With Boltzmann equation in PET-OMat, on a structure that the potential relaxed and DFT didn't, we obtain for mariinskite (BeCr2O4) (temperature: 300) (remark: without scattering by spins) a lattice thermal conductivity along the b axis at 300 K from the Boltzmann transport equation with a machine-learning potential of 48.74 W/mK and a κL,c(300 K) from MLIP + phonon BTE of 47.73 W/mK.
Calculations on Mg30ZnNiO32 (P4/mmm) (temperature: 300) with Boltzmann equation in PET-OMat, on a structure that the potential relaxed and DFT didn't (remark: without scattering by spins) yield a lattice thermal conductivity along the b axis at 300 K from the Boltzmann transport equation with a machine-learning potential of 23.84 W/mK and a κL,c(300 K) from MLIP + phonon BTE of 23.90 W/mK.
Calculations on Mn3WO6 (R-3) (temperature: 300) with Boltzmann equation in PET-OMat, on a structure that the potential relaxed and DFT didn't (remark: without scattering by spins) yield a lattice thermal conductivity along the b axis at 300 K from the Boltzmann transport equation with a machine-learning potential of 2.00 W/mK and a κL,c(300 K) from MLIP + phonon BTE of 1.88 W/mK.
Calculations on VCoB3 (Cmcm) (temperature: 300) with Boltzmann equation in PET-MAD, on a structure that the potential relaxed and DFT didn't (remark: without scattering by electrons; metallic, and in good metals electrons carry most of the heat; the lattice part leaves out scattering by electrons, so may be too high) yield a lattice thermal conductivity along the b axis at 300 K from the Boltzmann transport equation with a machine-learning potential of 30.10 W/mK and a κL,c(300 K) from MLIP + phonon BTE of 36.92 W/mK.
Calculations on HgIn2GeAs4 (I-42m, no. 121) (temperature: 300, grain: 20) with Boltzmann equation in PET-MAD, on a structure that the potential relaxed and DFT didn't (remark: without scattering by electrons; metallic, and in good metals electrons carry most of the heat; the lattice part leaves out scattering by electrons, so may be too high) yield a lattice thermal conductivity along the b axis at 300 K from the Boltzmann transport equation with a machine-learning potential of 5.69 W/mK, a κL,c(300 K) from MLIP + phonon BTE of 5.28 W/mK and a direction-averaged κL for 20 nm grains at 300 K from the phonon BTE with an MLIP of 1.42 W/mK.
With Boltzmann equation in PET-OMat, on a structure that the potential relaxed and DFT didn't, we obtain for alpha-MnMoO4 (C2/m) (temperature: 300) (remark: without scattering by spins) a lattice thermal conductivity along the b axis at 300 K from the Boltzmann transport equation with a machine-learning potential of 1.28 W/mK and a κL,c(300 K) from MLIP + phonon BTE of 1.34 W/mK.
Calculations on Gd2ReO5 (P4/n, no. 85) (temperature: 300) with Boltzmann equation in PET-OMat, on a structure that the potential relaxed and DFT didn't (remark: without scattering by spins) yield a lattice thermal conductivity along the b axis at 300 K from the Boltzmann transport equation with a machine-learning potential of 1.76 W/mK and a κL,c(300 K) from MLIP + phonon BTE of 2.36 W/mK.
Calculations on Ac5Pd2O12 (C2/m, no. 12) (temperature: 300) with Boltzmann equation in PET-OMat, on a structure that the potential relaxed and DFT didn't (remark: without scattering by electrons or spins) yield a lattice thermal conductivity along the b axis at 300 K from the Boltzmann transport equation with a machine-learning potential of 8.55 W/mK and a κL,c(300 K) from MLIP + phonon BTE of 4.19 W/mK.